- WTiZr<sub>2</sub>Si<sub>4</sub> (Pm): r2SCAN meta-GGA average distance from the W site to its 7 nearest neighbors 2.658 Å
- HfWSiGe (P21/m): r2SCAN meta-GGA average distance from the W site to its 7 nearest neighbors 2.630 Å
- W<sub>2</sub>Al<sub>2</sub>O<sub>7</sub> (C2/m), in the unit cell of Al<sub>2</sub>Hf<sub>2</sub>O<sub>7</sub>: r2SCAN meta-GGA (remark: doubtful) average distance from the W site to its 7 nearest neighbors 2.213 Å